DFT results

Crystal  Space group  Theory  Energy offset between the first and second valence bands [eV]
RbSrMgBr₅  #15  r²SCAN+rVV10  0.00
LiAgPdF₆  #163  r2SCAN meta-GGA  0.00
Dy₆TeO₁₂  #148  r2SCAN meta-GGA  0.00
Zn₃O(SO₄)₂  #11  r2SCAN meta-GGA  0.32
Mg₂HfO₄  #227  r2SCAN meta-GGA  0.00
C₁₉H₁₂N₂O₂  #20  r²SCAN+rVV10  0.00
Sr₂NF  #166  r2SCAN meta-GGA  0.01
CsRb₂Hg₂Br₇  #139  r²SCAN+rVV10  0.00
P₂N₇H₁₂Br  #2  r²SCAN+rVV10  0.05
Cs₂CaAg₂(SCN)₆·2H₂O  #14  r²SCAN+rVV10  0.00
Rb₃Pb₂Br₃Cl₄  #44  r²SCAN+rVV10  0.18
Ag₅Au₃S₄  #1  r2SCAN meta-GGA  0.15
Sr₆CdHf(BO₃)₆  #148  r2SCAN meta-GGA  0.00
BaWN₃  #1  r2SCAN meta-GGA  0.15
MgBr₂·2H₂O  #12  r²SCAN+rVV10  0.08
RbPbCuS₂  #13  r²SCAN+rVV10  0.56
HgP₂  #33  r2SCAN meta-GGA  0.13
HfW₂O₈  #164  r²SCAN+rVV10  0.00
Ba₈Hf₃Sb₄O₂₄  #139  r2SCAN meta-GGA  0.04
K₂Ca₂WO₆  #12  r2SCAN meta-GGA  0.20
Rb4Mg3H10  I4/mmm  r2SCAN meta-GGA  0.14
Cs₂VOF₅  #107  r2SCAN meta-GGA  0.00
C9H15NO8  P21  r²SCAN+rVV10  0.00
Sr3Hf2O7  Ccce  r2SCAN meta-GGA  0.00